Si on C's site near the interface of nitrided SiO2 on the polar faces of 4H-SiC, 0.7 Å into the 4H-SiC from interface 1, the Si face, (0001), of 4H-SiC against nitrided SiO2, at a site bonded to 4 Si
functional: HSE06
remark: one site in one model; a metastable level; includes a wider rearrangement of the stack; its rebonding leaves an atom further out short of a bond; not converged with the cell's size; this method missed its lab check
optical transition level for charge +4 → +3 above EV of 4H-SiC: 1.09 eV
E(q = +3, geometry of q = +4) − E(q = +3, relaxed geometry): 0.68 eV
optical transition level for charge +3 → +4 above EV of 4H-SiC: -0.34 eV
E(q = +4, geometry of q = +3) − E(q = +4, relaxed geometry): 0.74 eV
configuration-coordinate difference ΔQ between the +4 and +3 charge states: 2.2 amu^½ Å